At the r2SCAN level, the 193Ir Mössbauer spectrum of Bi4Ir2O11 [P-1] shows a ⟨δ⟩ relative to Ir metal of -0.23 mm/s. At the r2SCAN level, the 193Ir Mössbauer parameters of ReIr2 [Cmcm] shows a ⟨δ⟩ relative to Ir metal of 0.37 mm/s. According to r2SCAN, the 193Ir Mössbauer parameters of Cr4Rh4Ir5 [I4/m] has a ⟨δ⟩ relative to Ir metal of 0.90 mm/s. According to r2SCAN, the 193Ir Mössbauer parameters of Y2Ir5P2 [P4/mmm] has a ⟨δ⟩ relative to Ir metal of -0.12 mm/s. At the r2SCAN level, the 193Ir Mössbauer parameters of Ca2Ir2ZnIn3 [Cm] shows a ⟨δ⟩ relative to Ir metal of 0.43 mm/s. At the r2SCAN level, the 193Ir Mössbauer spectrum of Sr2Ir12Si7 [P-3] shows a ⟨δ⟩ relative to Ir metal of -0.40 mm/s. At the r2SCAN level, the 193Ir Mössbauer parameters of Hf2TiIr3 [Immm] shows a ⟨δ⟩ relative to Ir metal of 1.48 mm/s. At the r2SCAN level, the 193Ir Mössbauer spectrum of Sr2NiIr3Si4 [P-4m2] shows a ⟨δ⟩ relative to Ir metal of 1.16 mm/s. According to r2SCAN, the 193Ir Mössbauer spectrum of Ir5InGa4 [P4/mmm] has a ⟨δ⟩ relative to Ir metal of -1.25 mm/s. According to r2SCAN, the 193Ir Mössbauer spectrum of Y6RuIr5 [Immm] has a ⟨δ⟩ relative to Ir metal of 1.29 mm/s. At the r2SCAN level, the 193Ir Mössbauer parameters of Ca6Ir2Au [Immm] shows a ⟨δ⟩ relative to Ir metal of 2.02 mm/s. At the r2SCAN level, the 193Ir Mössbauer spectrum of Ir11Zn6B6 [Pmmm] shows a ⟨δ⟩ relative to Ir metal of -0.79 mm/s. According to r2SCAN, the 193Ir Mössbauer parameters of MgZr5Ir6 [Immm] has a ⟨δ⟩ relative to Ir metal of 1.13 mm/s. According to r2SCAN, the 193Ir Mössbauer spectrum of Y4Ir3Ga [Pmm2] has a ⟨δ⟩ relative to Ir metal of 1.88 mm/s. According to r2SCAN, the 193Ir Mössbauer parameters of MgW2Ir3 [P4/mmm] has a ⟨δ⟩ relative to Ir metal of 0.72 mm/s. According to r2SCAN, the 193Ir Mössbauer parameters of Ca6Ir2Ag [Immm] has a ⟨δ⟩ relative to Ir metal of 2.02 mm/s. At the r2SCAN level, the 193Ir Mössbauer parameters of W5CrIr6 [Immm] shows a ⟨δ⟩ relative to Ir metal of 0.84 mm/s. At the r2SCAN level, the 193Ir Mössbauer parameters of Ir3Ga2B [Pmm2] shows a ⟨δ⟩ relative to Ir metal of -0.64 mm/s. According to r2SCAN, the 193Ir Mössbauer parameters of Ru3Ir5 [Cmmm] has a ⟨δ⟩ relative to Ir metal of 0.57 mm/s. According to r2SCAN, the 193Ir Mössbauer parameters of CaIr2SiAs [P4/nmm] has a ⟨δ⟩ relative to Ir metal of 0.33 mm/s. According to r2SCAN, the 193Ir Mössbauer parameters of CoIr [P2/m] has a ⟨δ⟩ relative to Ir metal of 0.58 mm/s. According to r2SCAN, the 193Ir Mössbauer parameters of Ba4ZnIr2O10 [Cmc21] has a ⟨δ⟩ relative to Ir metal of -0.05 mm/s. At the r2SCAN level, the 193Ir Mössbauer parameters of CoRhIr6 [P4/mmm] shows a ⟨δ⟩ relative to Ir metal of 0.32 mm/s. At the r2SCAN level, the 193Ir Mössbauer spectrum of Zr6MnIr5 [Cmmm] shows a ⟨δ⟩ relative to Ir metal of 1.68 mm/s. According to r2SCAN, the 193Ir Mössbauer parameters of La2Ir4GaSn3 [P-4m2] has a ⟨δ⟩ relative to Ir metal of -0.13 mm/s. According to r2SCAN, the 193Ir Mössbauer parameters of Sr2Ir3InGa4 [P-4m2] has a ⟨δ⟩ relative to Ir metal of 0.66 mm/s. According to r2SCAN, the 193Ir Mössbauer parameters of HfTa4Ir5 [P4/mmm] has a ⟨δ⟩ relative to Ir metal of 0.93 mm/s. At the r2SCAN level, the 193Ir Mössbauer parameters of CaIrP [Pmc21] shows a ⟨δ⟩ relative to Ir metal of 0.66 mm/s. At the r2SCAN level, the 193Ir Mössbauer parameters of Rh4Ir5Pt [C2/m] shows a ⟨δ⟩ relative to Ir metal of 0.30 mm/s. At the r2SCAN level, the 193Ir Mössbauer spectrum of Y2Rh3Ir3B4 [P2/m] shows a ⟨δ⟩ relative to Ir metal of 0.23 mm/s. According to r2SCAN, the 193Ir Mössbauer parameters of CoRh4Ir5 [P4/mmm] has a ⟨δ⟩ relative to Ir metal of 0.48 mm/s. According to r2SCAN, the 193Ir Mössbauer spectrum of W2Ir3Ga [P4/mmm] has a ⟨δ⟩ relative to Ir metal of 0.36 mm/s.